Computed values

r2SCAN on r2SCAN+rVV10 geometries gives a surface Ru atom (bonded to 2 H and 9 Ru; level with the adsorbate-free surface's top heavy atom; one of 2 alike) beside reacted hexafluorobutadiene (turned into C4HF6 (with H from the slab, on Ru)) on Ru(0001)-(1×1)-H with H in all fcc hollows (adsorbate coverage of 0.99 per nm²) (remark: other products may be lower) a ground-state partial charge on Ru from Bader analysis of 0.13 e, a net Bader charge of the core-ionized ruthenium atom, core-hole charge included of -0.18 e and a max–min spread in initial-state Ru 3d5/2 chemical shifts among like atoms of 0.05 eV.